gas-phase dissociative ionization e⁻ + i-Si4H10 → SiH(SiH3)2⁺ + SiH3 + 2 e⁻ by ωB97M-V//ωB97X-D3(BJ) (remark: not checked against measurements) → thermochemical threshold energy at 0 K 10.44 eV
the gas-phase ion-pair formation e⁻ + ZrF3(NMe2) → ZrF2(NMe2)⁺ + F⁻ + e⁻ by r2SCAN-D4//ωB97X-D3(BJ) (remark: not checked against measurements) → thermochemical threshold energy at 0 K 9.99 eV